{"compound": "AlB2-type hafnium diboride", "method": "r²SCAN", "ΔEf [eV atom⁻¹]": -1.1, "experiment": "formation enthalpy -1.16 eV/atom (298 K)"}
{"compound": "rubidium tetrathiophosphate", "space_group": "Pnma", "method": "r2SCAN+rVV10", "ΔEf [eV atom⁻¹]": -1.2}
{"compound": "Pb₇Ni₈AlI₈O₄₈", "space_group": "P1", "method": "HSE", "ΔEf [eV atom⁻¹]": -0.7}
{"compound": "farringtonite magnesium phosphate", "method": "r²SCAN", "ΔEf [eV atom⁻¹]": -2.9, "experiment": "formation enthalpy -3780.7 kJ/mol, or -3.0142 eV/atom (298 K)"}